First-principles data

rhombohedral Ga3Al4P4As3 (R3m)
functional: GFN1-xTB (tight binding)
bulk modulus B: 66 GPa